First-principles data

DFT-PBEsol gives α-WO₃ in P4/nmm (remark: doubtful) a conduction-band effective mass of 0.24 m_0. Measurements on WO3 (P21/c) find an electron mass of 0.9 m_e (298 K, approximate value).
WC predicts that SrMgS₂O₈ in R3̄ has a conduction-band effective mass of 0.49 m_0.
DFT-r2SCAN predicts that BaCdAsF in P4/nmm (-0.75% uniaxial strain along [001]) has a conduction-band effective mass of 0.25 m_0.
rev-vdW-DF2 gives OCl₂ in I4₁/amd (under an applied pressure of 0.5 GPa) a conduction-band effective mass of 0.62 m_0.
revTPSS predicts that RbPbIBr₂ in Cmc2₁ has a conduction-band effective mass of 0.49 m_0.
DFT-HSE06 gives In₄AlP₂Sb₃ in C2 (+1.8% [001]/[010] shear strain) a conduction-band effective mass of 0.06 m_0.
DFT (LDA) predicts that C₁₆H₆F₄N₂O₂ in P2₁/c (under an applied pressure of 4 GPa) has a conduction-band effective mass of 3.69 m_0.
HSE06+D3 gives P in R3̄m (under an applied pressure of 4 GPa) a conduction-band effective mass of 0.26 m_0. Experiment gives P (black phosphorus, Cmce) at ambient pressure an electron mass of 0.38 m_e (single crystal, cyclotron mass, field perpendicular to ab plane, 10.4 meV, cyclotron resonance).
DFT-r2SCAN predicts that Ba₂SnTe₃ in C2/c (remark: doubtful) has a conduction-band effective mass of 0.31 m_0.
r2SCAN+rVV10 predicts that ZrTi₃O₈ in Pm (-1.2% axial strain in the [010] direction) has a conduction-band effective mass of 4.62 m_0.
DFT-r2SCAN predicts that rock-salt CaO ((110)-plane biaxial strain: -3.6%) has a conduction-band effective mass of 0.55 m_0. In the lab, unstrained CaO (phase not stated) shows an electron mass of 0.68 m_e (700 to 800 K, polaron, Hall mobility).
DFT-PBEsol gives Sr₂CaGa₂P₄ in P1 a conduction-band effective mass of 0.39 m_0.